Calculated properties

compound  space group  system  method  remark  result
FeNb₂O₆ (001) surface  C2/m, No. 12  slab thickness = 11.9 Å  LDA+U  -  maximum site-projected spin moment 3.686 μB
Sc₃Mn₂PdGe₃ (010) surface  Amm2, No. 38  slab thickness = 5.6 Å  PBEsol+SOC  not the ground state  vacuum work function 3.4 eV
β-Nb₂C (112̄0) surface  P3̄1m, No. 162  slab thickness = 10.8 Å  PBEsol  -  vacuum work function 3.4 eV
Ag₂V₂TiS₆  C2/m, No. 12  -  PET-MAD-S 1.6 (machine-learned potential)  -  lowest q = 0 optical phonon frequency ν_opt (minus sign if imaginary) 31.53 1/cm
AuCu₆Sn₅  P6̄m2, No. 187  neutral gold-on-tin antisite (site 3 of 3), vs. pure elements, 36 atoms/cell  optB88-vdW  doubtful: it includes the strain energy of another functional's geometry  E_form 0.2 eV
BaSi₂  P6/mmm, No. 191  neutral zinc interstitial, 36-atom host supercell, Ba-rich regime  r2SCAN  -  E_form 2.6 eV
CsFeMo₂O₈  P3̄, No. 147  neutral vacant oxygen site (4-fold site), vs. pure elements, 36 atoms/cell  PBEsol  not the ground state; doubtful  E_form 4.2 eV
chalcopyrite GaAlAs₂ (110) surface  -  slab thickness = 10.0 Å  LDA  -  ionization potential 5.2 eV
LaAgSb₂ (100) surface  P4/nmm, No. 129  slab thickness = 6.6 Å  r2SCAN  -  vacuum work function 4.2 eV
HfZrSe₄I₄  P1, No. 1  -  GLLB-SC  -  electron band mass 1.66 mₑ
Au₉AgIn₂  P4/mmm, No. 123  neutral native silver interstitial, vs. pure elements, 24 atoms/cell  PBEsol  -  E_form 3.9 eV
FeRh₂In (110) surface  Fm3̄m, No. 225  slab thickness = 4.4 Å  PBEsol  -  computed VBM–CBM gap 0.0 eV
Sc4Zn3Si  R-3m  -  r2SCAN  -  density of states within about 0.4 eV of the Fermi energy 0.598 states/eV per atom
V2Ti2O7  C2/m  (010) surface, 12.8 Å film  PBEsol  -  magnetization M 0.4 μB per atom
Ca2PtAu  P4/mmm  (110) surface, 7.4 Å film  HSE06  doubtful: it includes the strain energy of another functional's geometry  surface energy γ 0.7 J m⁻²
Sc3HfC2S2  P3m1  Se substituting for S (next to 3 Hf and 3 Sc), 1 in 8  r2SCAN  -  substitution energy 0.8 eV